According to DD-RSH-CAM, interstitial P in 2H-MoTe2 (space group P63/mmc) has a nearest-neighbour P–Mo distance, charge state +1 of 2.29 Å and a nearest-neighbour P–Mo distance, charge state 0 of 2.30 Å.